Simulation summary

formula & functional & result \\
\hline
H hopping along Si⁰-Si²⁺-O at a thick Si(001)/SiO2 interface, model H (entry 20: Si-Si 2.41 Å, Si-O-Si 140°) with charge +1 & r²SCAN (CP2K, relaxed) & E_f (relative to the atom in c-Si and the same-charge host) -1.24 eV \\
Ga hopping along O-Si⁴⁺-O at a Si(110)/SiO2 interface, model E (around 30: Si-O-Si 169° and 150°) with charge +1 & r²SCAN (CP2K, relaxed, basis: DZVP, force limit: 0.08, mesh: 1, repeats: 2x2x1, spin orbit: False) & E_f (relative to the atom in c-Si and the same-charge host) 2.61 eV \\
fluorine in the -1 charge state moving along the Si(III)-O-Si(IV) bridge (no. 22, bridging angle 141°) at the interface between (111)-oriented silicon and SiO2 (model A, strained by -2.4%) & HSE06 & E_f (relative to the atom in c-Si and the same-charge host) -3.04 eV; energy change ΔE of the diffusion jump 0.790 eV; diffusion barrier 2.66 eV \\
O hopping along O-Si⁴⁺-O at a Si(001)/SiO2 interface, model B (around 16: Si-O-Si 143° and 152°) at +2.0% strain with charge +1 & HSE06 & E_f (relative to the atom in c-Si and the same-charge host) 4.29 eV; energy change ΔE of the diffusion jump 0.200 eV; diffusion barrier 0.45 eV \\
Na hopping along Si²⁺-O-Si⁴⁺ at a Si(001)/SiO2 interface, model A (across 15: Si-O-Si 142°) with charge +1 & HSE06 & E_f (relative to the atom in c-Si and the same-charge host) -4.44 eV; energy change ΔE of the diffusion jump 1.07 eV; diffusion barrier 1.35 eV \\
B hopping along Si⁰-Si²⁺-O at a Si(110)/SiO2 interface, model E (entry 21: Si-Si 2.37 Å, Si-O-Si 134°) with charge +1 & r²SCAN (VASP, relaxed, arrangements: 3) & E_f (relative to the atom in c-Si and the same-charge host) 1.37 eV \\